According to DFT (PBEsol), rhombohedral Nb2RuCo3 [R-3m, #166] has a density of states within about 0.2 eV of the Fermi level of 1.498 states/eV per atom.